Within WC, Ba2CdSbO6 in Fm-3m (remark: doubtful: it includes the strain energy of another functional's geometry) is found to have a heat of formation of -1.9 eV atom⁻¹.

Within DFT-HSE06, tetragonal Mg2HgO3 in I4/mmm, no. 139 (remark: doubtful: it includes the strain energy of another functional's geometry) is found to have a heat of formation of -1.7 eV atom⁻¹.

rhombohedral Ca2Pd3Cu in R-3m, no. 166 was studied in DFT-r2SCAN, where its heat of formation equals -0.6 eV atom⁻¹.

trigonal PdAuAgIn2 in P3m1, no. 156 was studied in DFT (LDA), where its heat of formation equals -0.2 eV atom⁻¹.

Within DFT-r2SCAN, trigonal BaLaPd2Ga2 in P-3m1, no. 164 is found to have a heat of formation of -0.7 eV atom⁻¹.

tetragonal Pd2PtAl in P4/mmm, no. 123 was studied in PET-OMat-S (machine-learned potential), where its heat of formation equals -0.6 eV atom⁻¹.

MgRuIrGe in F-43m was studied in DFT-PBEsol, where its heat of formation equals -0.3 eV atom⁻¹.

monoclinic Rb3Tl2InO6 in C2/m, no. 12 was studied in DFT-r2SCAN, where its heat of formation equals -1.3 eV atom⁻¹.